| Crystal | Symmetry | System | Theory | Remark | Result |
|---|---|---|---|---|---|
| Al3Cu2Pt | Fmm2, #42 | - | r²SCAN | - | energy of formation -0.34 eV/atom |
| NbBiCa2O6 | I4/m, #87 | - | PBE | - | density 5.514 g/cm³; mean distance to the nearest neighbour 2.125 Å; lattice constant a 5.830 Å; lattice constant c 8.471 Å; mean distance from the Nb site to its 6 nearest neighbours 1.995 Å |
| ordered Hf0.5Zr0.5S2 | - | freestanding sheet, +1.2% uniaxial strain along a shortest lattice vector | HSE06@PBE | - | ionization energy 7.00 eV |
| Ga2Sr | P6/mmm, #191 | - | PBEsol | - | volume 25.0 Å³/atom |
| B1-MoN | Fm-3m, #225 | - | SevenNet-l3i5 (machine-learned potential) | doubtful: the cell is unstable against strain in DFT | elastic constant C11 504.3 GPa; elastic constant C12 246.1 GPa; elastic constant C44 -84.87 GPa |
| VLaNaO4 | I4mm, #107 | +1.8% shear strain between [001] and [100] | PBE | - | net moment 0.11 μB/atom |
| ordered Sn0.4Si0.6 | Imm2, #44 | +2.25% shear strain between [100] and [001] | PET-OMAD-S (machine-learned potential) | - | energy relative to the unstrained cell 1.467 meV/atom; shear stress 0.811 GPa |
| ordered Zr0.75Ti0.25O2 | Amm2, #38 | -1.5% uniaxial strain along [100] | PBEsol | - | computed band gap 2.73 eV |
| ordered Si0.5Ge0.5 | Pmma, #51 | +3.6% uniaxial strain along [001], other dimensions held | rSCAN | - | computed smallest direct gap 0.876 eV |
| NiSe2 | Pa-3, #205 | - | r²SCAN | - | density of states within about 0.4 eV of the Fermi level 0.569 states/eV per atom |
| CsCl-type CoSi | Pm-3m, #221 | - | revPBE | - | net moment 0.27 μB/atom |
| Mo4S4SeTe3 | Cm | - | PBE+D3(BJ) | - | mean electron mass 0.65 m_e |